Simulation summary

Task: estimate the r2SCAN meta-GGA result for tetragonal BaAl4 (100) [I4/mmm] (13.7 Å thick layer) (remark: doubtful: it includes the strain energy of another functional's geometry).
Answer: surface energy 0.82 J/m^2

Task: estimate the DFT (PBE) result for a 2D sheet of monoclinic TaWSe4 [C2/m] (number of layers: 2).
Answer: density of states within about 0.2 eV of the Fermi energy 0.545 states/eV per atom

Task: estimate the DFT (PBEsol) result for orthorhombic Al2HfO5 [Cmcm].
Answer: electron effective mass 0.42 m_e

Q: What does DFT (PBEsol) give for monoclinic ZnSiO3 [C2/m]?
A: The mean interatomic distance between zinc and its 6 nearest neighbouring atoms is 2.236 angstrom.

Task: estimate the DFT (PBEsol) result for a neutral N vacancy in ScInN2 [R-3m] (28-atom cell, from the pure elements).
Answer: E_form 2.87 eV

Q: What does optB86b-vdW give for rhombohedral W3Cr2MoN6 [R3] (remark: doubtful: it includes the strain energy of another functional's geometry)?
A: The mixing energy relative to WMoN2 and WCrN2 in the R3 structure is 12.05 meV atom⁻¹.

Task: estimate the DFT (PBEsol) result for the (110) surface of CoPd2Ni2 [I4mm] (7.4 Å film).
Answer: surface energy 2.19 J/m^2

Task: estimate the DFT (PBE) result for tetragonal LuScP2 (110) [P4/mmm] (8.2 Å thick layer).
Answer: work function Φ 3.99 eV